Simulation summary

rutile SnO2 (P42/mnm), In on Sn's site, charge +1, spin 1, about C2v symmetry, nucleus: Sn with 6 O at 2.06 to 2.07 Å, 3.73 Å from the atom with the most spin, mean of 2 alike by PBEsol on HSE06 geometries (remark: not a gapped ground state in this method; the isotropic part lacks core polarization) → isotropic component of the tin-119 hyperfine tensor 16.1 MHz, ¹¹⁹Sn dipolar hyperfine coupling T (A∥ = a_iso + 2T) -0.20 MHz